Formula & Symmetry & Case & Method & Remark & Result \\
\hline
CoNbSi & Pnma, no. 62 & r2SCAN structure, axes b < a < c & PBEsol & - & ballistic conductance per unit area across the (111) plane 0.173 ×10¹⁵ S/m² \\
Cu3Mg2Si & P63/mmc, no. 194 & - & LAK & not checked against measurements & ballistic conductance per unit area across the (0001) plane 0.654 ×10¹⁵ S/m²; ballistic conductance per unit area across the (10-10) plane 0.397 ×10¹⁵ S/m²; ballistic conductance per unit area across the (11-20) plane 0.415 ×10¹⁵ S/m²; ballistic conductance per unit area across the (10-11) plane 0.484 ×10¹⁵ S/m²; direction-averaged specific Sharvin conductance 0.512 ×10¹⁵ S/m² \\
tetragonal Si3W5 & - & r2SCAN structure & r2SCAN & - & ballistic conductance per unit area across the (001) plane 0.428 ×10¹⁵ S/m²; ballistic conductance per unit area across the (100) plane 0.495 ×10¹⁵ S/m²; ballistic conductance per unit area across the (110) plane 0.474 ×10¹⁵ S/m²; ballistic conductance per unit area across the (101) plane 0.456 ×10¹⁵ S/m²; ballistic conductance per unit area across the (111) plane 0.464 ×10¹⁵ S/m² \\
NiP & Pbca & r2SCAN structure, axes a < c < b & r2SCAN & - & ballistic conductance per unit area across the (001) plane 0.269 ×10¹⁵ S/m²; ballistic conductance per unit area across the (100) plane 0.263 ×10¹⁵ S/m²; ballistic conductance per unit area across the (010) plane 0.304 ×10¹⁵ S/m²; ballistic conductance per unit area across the (110) plane 0.280 ×10¹⁵ S/m²; ballistic conductance per unit area across the (101) plane 0.273 ×10¹⁵ S/m²; ballistic conductance per unit area across the (011) plane 0.285 ×10¹⁵ S/m² \\
GeNiY & Pnma, no. 62 & r2SCAN structure, axes b < a < c & HSE06 & - & ballistic conductance per unit area across the (111) plane 0.523 ×10¹⁵ S/m² \\
As2LuNi4 & P42/mnm, no. 136 & r2SCAN structure & LAK & - & ballistic conductance per unit area across the (001) plane 0.566 ×10¹⁵ S/m²; ballistic conductance per unit area across the (100) plane 0.354 ×10¹⁵ S/m²; ballistic conductance per unit area across the (110) plane 0.374 ×10¹⁵ S/m²; ballistic conductance per unit area across the (101) plane 0.530 ×10¹⁵ S/m²; ballistic conductance per unit area across the (111) plane 0.505 ×10¹⁵ S/m² \\
CHf2Sn MAX phase & - & r2SCAN structure & HSE06 & - & ballistic conductance per unit area across the (0001) plane 0.361 ×10¹⁵ S/m²; ballistic conductance per unit area across the (10-10) plane 0.581 ×10¹⁵ S/m²; ballistic conductance per unit area across the (11-20) plane 0.587 ×10¹⁵ S/m²; ballistic conductance per unit area across the (10-11) plane 0.581 ×10¹⁵ S/m² \\
rock-salt LuS & Fm-3m & r2SCAN structure & r²SCAN+SOC & - & ballistic conductance per unit area across the (001) plane 0.724 ×10¹⁵ S/m²; ballistic conductance per unit area across the (110) plane 0.801 ×10¹⁵ S/m²; ballistic conductance per unit area across the (111) plane 0.832 ×10¹⁵ S/m² \\
Au5Sr & P6/mmm, no. 191 & - & LAK & not checked against measurements & ballistic conductance per unit area across the (0001) plane 0.736 ×10¹⁵ S/m²; ballistic conductance per unit area across the (10-10) plane 0.490 ×10¹⁵ S/m²; ballistic conductance per unit area across the (11-20) plane 0.509 ×10¹⁵ S/m²; ballistic conductance per unit area across the (10-11) plane 0.678 ×10¹⁵ S/m²; direction-averaged specific Sharvin conductance 0.603 ×10¹⁵ S/m² \\
La3Pd5Si & Imma & r2SCAN structure, axes a < c < b & HSE06 & - & ballistic conductance per unit area across the (001) plane 0.218 ×10¹⁵ S/m²; ballistic conductance per unit area across the (100) plane 0.276 ×10¹⁵ S/m²; ballistic conductance per unit area across the (010) plane 0.223 ×10¹⁵ S/m²; ballistic conductance per unit area across the (110) plane 0.265 ×10¹⁵ S/m²; ballistic conductance per unit area across the (101) plane 0.256 ×10¹⁵ S/m²; ballistic conductance per unit area across the (011) plane 0.227 ×10¹⁵ S/m² \\
LaSn & Cmcm, no. 63 & r2SCAN structure, axes c < a < b & HSE06 & - & ballistic conductance per unit area across the (001) plane 0.529 ×10¹⁵ S/m²; ballistic conductance per unit area across the (100) plane 0.141 ×10¹⁵ S/m²; ballistic conductance per unit area across the (010) plane 0.236 ×10¹⁵ S/m²; ballistic conductance per unit area across the (110) plane 0.157 ×10¹⁵ S/m²; ballistic conductance per unit area across the (101) plane 0.397 ×10¹⁵ S/m²; ballistic conductance per unit area across the (011) plane 0.499 ×10¹⁵ S/m² \\
LaRhSi3 & I4mm & r2SCAN structure & r2SCAN & - & ballistic conductance per unit area across the (001) plane 0.396 ×10¹⁵ S/m²; ballistic conductance per unit area across the (100) plane 0.433 ×10¹⁵ S/m²; ballistic conductance per unit area across the (110) plane 0.448 ×10¹⁵ S/m²; ballistic conductance per unit area across the (101) plane 0.444 ×10¹⁵ S/m²; ballistic conductance per unit area across the (111) plane 0.447 ×10¹⁵ S/m² \\